r2SCAN run on RaNiH4 (Cmcm) finished: nearest neighbours (Ni–H) = 1.60 Å, nearest neighbours (Ra–H) = 2.81 Å
r2SCAN + SOC run on Na6O(AsO4)Br (F-43m) finished: valence spin splitting = 9 meV, conduction spin splitting = 0.00 meV
r2SCAN run on Pt3CaO4 (Pm-3n) (remark: metallic, and in good metals electrons carry most of the heat) finished: bulk over shear modulus = 3.51, longitudinal sound speed = 4.95 km/s, transverse sound speed = 2.25 km/s, mean sound speed = 2.53 km/s, Debye temperature = 328 K, minimum lattice thermal conductivity = 0.99 W/(m K)
r2SCAN run on hexagonal GdSi2 finished: volume = 19.3 Å³ per atom